Task: estimate the r²SCAN result for SnNiZr4 in P4/mcc, tetragonal.
Answer: density of states within about 0.4 eV of the Fermi energy 1.107 states/eV per atom

Q: What does PBEsol give for Si_Al in SnAl2Sr3O9 in P-3m1, trigonal (16.7% Si substitution) (remark: doubtful: the average over energy may be far from the value at the Fermi level itself, and can even change the other way)?
A: The density of states within about 0.4 eV of the Fermi energy is 0.503 states/eV per atom.

Task: estimate the HISS result for Cu_Ir (site 3 of 3) in NiIr4Ca2P3 in P-4m2, tetragonal (1-in-12 replacement).
Answer: density of states within about 0.4 eV of the Fermi energy 0.321 states/eV per atom

Task: estimate the optB86b-vdW result for Ta_Sc in Ga8RhSc2 in Cmmm, orthorhombic (1-in-6 replacement).
Answer: density of states within about 0.4 eV of the Fermi energy 0.341 states/eV per atom

Q: What does r²SCAN+SOC give for Pd4Sr2PAs3 in P-4m2, tetragonal?
A: The density of states within about 0.4 eV of the Fermi energy is 0.483 states/eV per atom.

Task: estimate the PBEsol result for V_Y^0 in NiYSi in I41md, tetragonal (30 atoms/cell).
Answer: density of states within about 0.4 eV of the Fermi energy 0.735 states/eV per atom

Q: What does r²SCAN give for V_Nb^0 in AlZn2Nb in P4/mmm, tetragonal (32 atoms/cell)?
A: The density of states within about 0.4 eV of the Fermi energy is 0.220 states/eV per atom.

Task: estimate the PBEsol result for a neutral S interstitial in CuZnCr4S8 in F222 (28-atom cell).
Answer: density of states within about 0.4 eV of the Fermi energy 0.277 states/eV per atom, DOS spin polarization near E_F 75.85 %, total magnetic moment per cell 21.95 Bohr magnetons and largest atomic spin magnetic moment 2.659 Bohr magnetons

Q: What does HSE06 give for O_i^0 in TiZr4HfSc2 in P4/mmm, tetragonal (32 atoms/cell)?
A: The density of states within about 0.4 eV of the Fermi energy is 0.990 states/eV per atom.

Q: What does r²SCAN+SOC give for Hf substituting for Ta in TaVMo6 in P4/mmm (1 in 4)?
A: The density of states within about 0.4 eV of the Fermi energy is 0.525 states/eV per atom.

Q: What does PBEsol give for a neutral Sc-on-Te antisite (site 2 of 3) in Sc4SiTe3 in P2/c (32-atom cell)?
A: The density of states within about 0.4 eV of the Fermi energy is 0.576 states/eV per atom.

Task: estimate the TM result for Nb_Zr in Zr2Mg3 in R-3m, rhombohedral (1-in-14 replacement).
Answer: density of states within about 0.4 eV of the Fermi energy 0.799 states/eV per atom

Q: What does r²SCAN+D3(BJ) give for Sn substituting for Se in 2H-TaSe2 in P63/mmc (1 in 16) (remark: doubtful: the cells may differ in a second way, such as a distortion that only some of them made, so their differences needn't come from the stated change)?
A: The density of states within about 0.4 eV of the Fermi energy is 0.534 states/eV per atom.

Task: estimate the LDA result for ordered Hf0.5Zr0.5Zn2 in F-43m, cubic.
Answer: density of states within about 0.4 eV of the Fermi energy 0.959 states/eV per atom

Q: What does r²SCAN+SOC give for PdNbTi2 in P4/mmm, tetragonal?
A: The density of states within about 0.4 eV of the Fermi energy is 0.944 states/eV per atom.

Task: estimate the HSE06 result for Li_Nb in A15 SnNb3 in Pm-3n, cubic (1-in-24 replacement).
Answer: density of states within about 0.4 eV of the Fermi energy 0.734 states/eV per atom